Computed values

amorphous In2O3, In atom (bonded to 6 O; 3.18 Å from the defect) at interstitial H (charge -1; as a hydroxyl; nearest metals In at 2.7 Å, In at 2.8 Å, In at 2.9 Å, In at 3.2 Å and In at 3.7 Å) by LAK on r2SCAN geometries (remark: such values missed their lab check, which had only other elements; a learned potential made the glass; metals trap two of the electrons, and in HSE06 such forms are almost never as stable as charge +1) => ¹¹⁵In NMR quadrupolar coupling parameter C_Q 171 MHz
amorphous 3:2:1 indium-gallium-zinc oxide, In atom (bonded to 5 O; 3.59 Å from the defect) at an O vacancy (charge 0; the missing O was bonded to 1 In and 2 Ga; nearest metals Ga at 1.5 Å, Ga at 1.7 Å, In at 2.7 Å, Ga at 3.3 Å and Zn at 3.6 Å) by LAK on r2SCAN geometries (remark: such values missed their lab check, which had only other elements; a learned potential made the glass) => ¹¹⁵In NMR quadrupolar coupling parameter C_Q -209 MHz
amorphous 3:1:1 indium-gallium-zinc oxide, In atom (bonded to 6 O; 3.12 Å from the defect) at an O vacancy holding two H (charge 0; as two H on metals; the missing O was bonded to 1 In and 2 Ga; nearest metals Ga at 2.0 Å, Ga at 2.2 Å, In at 2.7 Å, In at 3.4 Å and In at 3.6 Å) by LAK on r2SCAN geometries (remark: such values missed their lab check, which had only other elements; a learned potential made the glass) => ¹¹⁵In NMR quadrupolar coupling parameter C_Q 256 MHz
amorphous 4:1:1 indium-gallium-zinc oxide, In atom (bonded to 5 O; 3.87 Å from the defect) at interstitial H (charge +1; as a hydroxyl; nearest metals Zn at 2.3 Å, Ga at 2.5 Å, In at 2.6 Å, In at 3.4 Å and In at 3.4 Å) by HSE06 on r2SCAN geometries (remark: such values missed their lab check, which had only other elements; a learned potential made the glass; includes a lasting rearrangement of the glass) => ¹¹⁵In NMR quadrupolar coupling parameter C_Q 199 MHz
amorphous In-Zn mixed oxide with a molar In-to-Zn ratio of 1:1, In atom (bonded to 6 O; 3.96 Å from the defect) at interstitial H (charge +1; as a hydroxyl; nearest metals In at 2.6 Å, In at 2.6 Å, In at 2.8 Å, Zn at 2.9 Å and Zn at 3.1 Å) by DFT (r2SCAN) (remark: such values missed their lab check, which had only other elements; a learned potential made the glass) => ¹¹⁵In NMR quadrupolar coupling parameter C_Q -197 MHz, asymmetry η_Q of the quadrupole coupling tensor 0.53
amorphous 2:1:1 indium-gallium-zinc oxide, In atom (with a share of the trapped electrons; neighbours O at 2.13, 2.15 and 2.16 Å; nearest metal Ga at 2.64 Å; 1.73 Å from the defect) at an O vacancy with one H 2.3 Å away (charge -1; as H on metal; the missing O was bonded to 1 In and 2 Ga; the metals nearest to the vacant site are Ga at 1.7 Å, In at 1.7 Å, Ga at 2.2 Å, Zn at 3.2 Å and In at 3.2 Å) by DFT (r2SCAN) (remark: such values missed their lab check, which had only other elements; a learned potential made the glass; it may ionize in a larger cell; metals trap two of the electrons, and in HSE06 such forms are almost never as stable as charge +1) => ¹¹⁵In NMR quadrupolar coupling parameter C_Q 287 MHz, asymmetry η_Q of the quadrupole coupling tensor 0.77
amorphous In-Ga-Zn oxide (In:Ga:Zn = 5:1:6), In atom (neighbours O at 2.09, 2.11, 2.25 and 2.26 Å; H at 1.82 Å; nearest metal Zn at 2.86 Å; 1.82 Å from the defect) at an O vacancy with one H 2.4 Å away (charge -1; as H on metal; the missing O was bonded to 1 In and 2 Zn; the metals nearest to the vacant site are Zn at 1.5 Å, Zn at 1.6 Å, In at 2.4 Å, Zn at 2.8 Å and Zn at 2.9 Å) by LAK on r2SCAN geometries (remark: such values missed their lab check, which had only other elements; a learned potential made the glass; it may ionize in a larger cell; metals trap two of the electrons, and in HSE06 such forms are almost never as stable as charge +1) => ¹¹⁵In NMR quadrupolar coupling parameter C_Q 288 MHz, asymmetry η_Q of the quadrupole coupling tensor 0.68
InGaZnO₄ in a low-density amorphous state at 5.24 g/cm³, In atom (bonded to 6 O; 3.63 Å from the defect) at an O vacancy holding two H (charge 0; as two H on metals; the missing O was bonded to 1 In, 1 Ga and 1 Zn; nearest metals Ga at 1.7 Å, Zn at 2.0 Å, In at 2.6 Å, Zn at 3.0 Å and In at 3.6 Å) by DFT (r2SCAN) (remark: such values missed their lab check, which had only other elements; a learned potential made the glass; includes a lasting rearrangement of the glass) => ¹¹⁵In NMR quadrupolar coupling parameter C_Q 194 MHz, asymmetry η_Q of the quadrupole coupling tensor 0.52
amorphous In-Ga mixed oxide with a molar In-to-Ga ratio of 1:2, In atom (bonded to 5 O; to 6 O without the defect; 3.21 Å from the defect) at an O vacancy (charge +2; the missing O was bonded to 3 Ga; nearest metals Ga at 2.1 Å, Ga at 2.4 Å, Ga at 2.5 Å, In at 3.2 Å and Ga at 3.3 Å) by LAK on r2SCAN geometries (remark: such values missed their lab check, which had only other elements; a learned potential made the glass) => ¹¹⁵In NMR quadrupolar coupling parameter C_Q -366 MHz
amorphous In-Zn mixed oxide with a molar In-to-Zn ratio of 5:1, In atom (bonded to 6 O; to 5 O without the defect; 2.70 Å from the defect) at interstitial H (charge -1; as a hydroxyl; nearest metals In at 2.4 Å, In at 2.7 Å, In at 2.8 Å, In at 2.8 Å and Zn at 3.2 Å) by HSE06 on r2SCAN geometries (remark: such values missed their lab check, which had only other elements; a learned potential made the glass; it may ionize in a larger cell; metals trap two of the electrons, and in HSE06 such forms are almost never as stable as charge +1; includes a lasting rearrangement of the glass) => ¹¹⁵In NMR quadrupolar coupling parameter C_Q -236 MHz
amorphous 1:1:4 indium-gallium-zinc oxide, In atom (bonded to 6 O at 2.10 to 2.46 Å), defect-free, melt-quenched sample 5 by LAK on r2SCAN geometries (remark: such values missed their lab check, which had only other elements; a learned potential made the glass) => ¹¹⁵In NMR quadrupolar coupling parameter C_Q 202 MHz
amorphous 2:1:2 indium-gallium-zinc oxide, In atom (bonded to 6 O at 2.07 to 2.28 Å), defect-free, melt-quenched sample 7 by LAK on r2SCAN geometries (remark: such values missed their lab check, which had only other elements; a learned potential made the glass) => ¹¹⁵In NMR quadrupolar coupling parameter C_Q -169 MHz
amorphous In-Ga mixed oxide with a molar In-to-Ga ratio of 2:1, In atom (bonded to 5 O and 1 H; to 6 O without the defect; 2.27 Å from the defect) at an O vacancy holding one H (charge -1; as H on metal; the missing O was bonded to 2 In and 1 Ga; nearest metals Ga at 1.9 Å, In at 2.2 Å, In at 2.3 Å, In at 3.0 Å and In at 3.6 Å) by HSE06 on r2SCAN geometries (remark: such values missed their lab check, which had only other elements; a learned potential made the glass; it may ionize in a larger cell; metals trap two of the electrons, and in HSE06 such forms are almost never as stable as charge +1; includes a lasting rearrangement of the glass) => ¹¹⁵In NMR quadrupolar coupling parameter C_Q 246 MHz
amorphous 2:3:1 indium-gallium-zinc oxide, In atom (bonded to 4 O; to 5 O without the defect; 2.81 Å from the defect) at an O vacancy holding one H (charge +1; as H on metal; the missing O was bonded to 2 In and 2 Ga; nearest metals Ga at 1.9 Å, Ga at 2.4 Å, In at 2.4 Å, In at 2.8 Å and In at 3.4 Å) by HSE06 on r2SCAN geometries (remark: such values missed their lab check, which had only other elements; a learned potential made the glass) => ¹¹⁵In NMR quadrupolar coupling parameter C_Q 570 MHz
amorphous 10:1:1 indium-gallium-zinc oxide, In atom (bonded to 5 O at 2.05 to 2.23 Å), defect-free, melt-quenched sample 6 by LAK on r2SCAN geometries (remark: such values missed their lab check, which had only other elements; a learned potential made the glass) => ¹¹⁵In NMR quadrupolar coupling parameter C_Q 327 MHz
amorphous In-Zn mixed oxide with a molar In-to-Zn ratio of 1:5, In atom (bonded to 6 O; 3.98 Å from the defect) at an O vacancy (charge +2; the missing O was bonded to 4 Zn; nearest metals Zn at 1.9 Å, Zn at 1.9 Å, Zn at 2.1 Å, Zn at 2.3 Å and Zn at 3.4 Å) by HSE06 on r2SCAN geometries (remark: such values missed their lab check, which had only other elements; a learned potential made the glass; includes a lasting rearrangement of the glass; the sign means little, as η is near 1) => ¹¹⁵In NMR quadrupolar coupling parameter C_Q -74 MHz
amorphous In-Zn oxide (In:Zn = 2:1), In atom (bonded to 6 O; 2.77 Å from the defect) at interstitial H (charge -1; as a hydroxyl; nearest metals Zn at 2.4 Å, In at 2.8 Å, In at 2.9 Å, In at 3.0 Å and In at 3.1 Å) by LAK on r2SCAN geometries (remark: such values missed their lab check, which had only other elements; a learned potential made the glass; metals trap two of the electrons, and in HSE06 such forms are almost never as stable as charge +1; the sign means little, as η is near 1) => ¹¹⁵In NMR quadrupolar coupling parameter C_Q 285 MHz
amorphous 1:3:2 indium-gallium-zinc oxide, In atom (bonded to 6 O; 3.57 Å from the defect) at an O vacancy (charge +2; the missing O was bonded to 2 Ga and 1 Zn; nearest metals Ga at 1.9 Å, Zn at 2.1 Å, Ga at 2.6 Å, Ga at 3.2 Å and Zn at 3.3 Å) by DFT (r2SCAN) (remark: such values missed their lab check, which had only other elements; a learned potential made the glass) => ¹¹⁵In NMR quadrupolar coupling parameter C_Q 155 MHz, asymmetry η_Q of the quadrupole coupling tensor 0.71
amorphous In-Ga-Zn oxide (In:Ga:Zn = 2:1:3), In atom (neighbours O at 2.13, 2.16, 2.19, 2.25 and 2.27 Å; H at 1.92 Å; nearest metal Zn at 3.20 Å; 1.92 Å from the defect) at an O vacancy holding two H (charge +2; as one H on metal and a hydroxyl; the missing O was bonded to 3 In and 1 Zn; nearest metals In at 2.1 Å, In at 2.1 Å, Zn at 2.5 Å, In at 2.6 Å and Zn at 3.2 Å) by HSE06 on r2SCAN geometries (remark: such values missed their lab check, which had only other elements; a learned potential made the glass) => ¹¹⁵In NMR quadrupolar coupling parameter C_Q 208 MHz, asymmetry η_Q of the quadrupole coupling tensor 0.21
amorphous In-Ga mixed oxide with a molar In-to-Ga ratio of 3:1, In atom (bonded to 5 O at 2.07 to 2.25 Å), defect-free, melt-quenched sample 7 by LAK on r2SCAN geometries (remark: such values missed their lab check, which had only other elements; a learned potential made the glass; the sign means little, as η is near 1) => ¹¹⁵In NMR quadrupolar coupling parameter C_Q 193 MHz
amorphous In-Ga oxide (In:Ga = 1:1), In atom (bonded to 5 O; 3.74 Å from the defect) at an O vacancy (charge +2; the missing O was bonded to 1 In and 2 Ga; nearest metals Ga at 1.7 Å, Ga at 1.8 Å, In at 2.1 Å, Ga at 2.9 Å and Ga at 3.2 Å) by HSE06 on r2SCAN geometries (remark: such values missed their lab check, which had only other elements; a learned potential made the glass; includes a lasting rearrangement of the glass; the sign means little, as η is near 1) => ¹¹⁵In NMR quadrupolar coupling parameter C_Q -257 MHz
amorphous In-Zn mixed oxide with a molar In-to-Zn ratio of 1:2, In atom (with a share of the trapped electrons; neighbours O at 2.09, 2.11 and 2.13 Å; nearest metal Zn at 2.74 Å; 1.59 Å from the defect) at an O vacancy (charge 0; the missing O was bonded to 2 In and 1 Zn; nearest metals In at 1.6 Å, Zn at 1.6 Å, In at 2.1 Å, Zn at 2.9 Å and Zn at 3.2 Å) by DFT (r2SCAN) (remark: such values missed their lab check, which had only other elements; a learned potential made the glass) => ¹¹⁵In NMR quadrupolar coupling parameter C_Q -103 MHz, asymmetry η_Q of the quadrupole coupling tensor 0.45
amorphous 1:3:6 indium-gallium-zinc oxide, In atom (bonded to 5 O and 1 H; to 5 O without the defect; 1.88 Å from the defect) at an O vacancy with one H 2.3 Å away (charge -1; as H on metal; the missing O was bonded to 1 Ga and 3 Zn; the metals nearest to the vacant site are Ga at 1.5 Å, Zn at 1.7 Å, Zn at 1.7 Å, Zn at 2.6 Å and In at 3.4 Å) by DFT (r2SCAN) (remark: such values missed their lab check, which had only other elements; a learned potential made the glass; metals trap two of the electrons, and in HSE06 such forms are almost never as stable as charge +1) => ¹¹⁵In NMR quadrupolar coupling parameter C_Q -103 MHz, asymmetry η_Q of the quadrupole coupling tensor 0.81
amorphous 1:1:2 indium-gallium-zinc oxide, In atom (bonded to 5 O; 3.01 Å from the defect) at interstitial H (charge -1; as H on metal; nearest metals Zn at 1.7 Å, Zn at 1.8 Å, Zn at 2.8 Å, Zn at 3.0 Å and In at 3.0 Å) by DFT (r2SCAN) (remark: such values missed their lab check, which had only other elements; a learned potential made the glass; usually not the lowest form at this charge) => ¹¹⁵In NMR quadrupolar coupling parameter C_Q 297 MHz, asymmetry η_Q of the quadrupole coupling tensor 0.71